Task: estimate the HSE06-D3(BJ)//r2SCAN+rVV10 result for the reaction O-H* + Si(NMe2)4 → O-Si(NMe2)3* + HNMe2 (first ligand exchange) on hydroxylated α-cristobalite SiO$_2$(101) (single silanols, 4.9 OH/nm²) (1.63 nm² cell) (remark: r2SCAN+rVV10 missed its lab check on barriers).
Answer: activation energy E$_a$ measured from the adsorbed state 0.92 eV, transition-state energy relative to the separated reactants -0.08 eV, reverse barrier from the adsorbed products 1.57 eV and overall barrier E$_b$ (biggest climb from any state to a downstream state, up to and including desorption) 0.92 eV